r²SCAN gives BaSrCa2 (space group Cm) a PDOS(EF) of barium 5d orbitals per eV per atom of Ba of 0.79, a PDOS(EF) of strontium 4d orbitals per eV per atom of Sr of 0.49 and a PDOS(EF) of calcium 3d orbitals per eV per atom of Ca of 0.33.